Simulation summary

| formula | space group | system | theory | remark | result |
|---|---|---|---|---|---|
| CsAuC2 | P42/mmc | - | r2SCAN meta-GGA | - | elastic modulus C13 7.09 GPa; elastic modulus C33 15.47 GPa; elastic modulus C44 1.21 GPa; ν_VRH 0.313 |
| tetragonal ZrO2 | - | +1.5% shear strain between [100] and [001] | DFT (PBEsol) | - | CBM effective mass 0.75 m_0 |
| InWN3 | Pmc21 | - | WC | doubtful: it includes the strain energy of another functional's geometry | formation energy -0.2 eV/atom |
| TiCuNi3Al | Amm2 | - | DFT (PBEsol) | - | near-Fermi-level density of states (DOS, window half-width ≈ 0.2 eV) 0.714 states/eV per atom |
| MnIr2Sn | Fm-3m | on the lattice of MnIr2Ga | DFT (PBEsol) | - | largest local magnetic moment (spin contribution) 3.573 Bohr magnetons |
| Cd2Hg2ZnSe5 | I-4m2 | +2% uniaxial strain along [001] | Stillinger-Weber (force field) | - | cell volume per atom 27 Å³ per atom |
| Pb2ZrSnO6 | P4mm | on the lattice of Pb2ZrTiO6 | HSEsol | - | calculated E_g (direct) 3.963 eV |
| TiCr2S6 | C2/m | +0.75% uniaxial strain along [010] | r2SCAN+rVV10 | - | near-Fermi-level density of states (DOS, window half-width ≈ 0.2 eV) 0.399 states/eV per atom; spin polarization near the Fermi level 51.93 %; largest local magnetic moment (spin contribution) 2.539 Bohr magnetons; energy relative to the unstrained structure 0.353 meV atom⁻¹; uniaxial stress (tension positive) 0.870 GPa |